## ScLaO3 (space group P3m1, no. 156)
DFT (PBEsol) results
ρ: 5.681 g/cm3
mean distance to the closest neighbouring atom: 2.180 Å
a-axis length: 3.680 Å
cell parameter along the c axis: 5.780 Å
mean Sc-site bond distance (CN = 4): 2.098 Å
experiment: ScLaO3 (perovskite, Pnma): density = 5.786 g/cm³ (from unit-cell volume)

## Cu10PtNi5 (space group Cmmm, no. 65)
r2SCAN meta-GGA results
ρ: 10.23 g/cm3
mean distance to the closest neighbouring atom: 2.481 Å
a-axis length: 7.079 Å
cell length b: 10.17 Å
cell parameter along the c axis: 5.069 Å
mean Pt-site bond distance (CN = 12): 2.565 Å